RhPt2Cu in P4/mmm, tetragonal
functional: r2SCAN meta-GGA
hyperbolic window width: 0.00 eV
absorptive part ε2 of the interband dielectric function averaged from 800 to 2500 nm: 74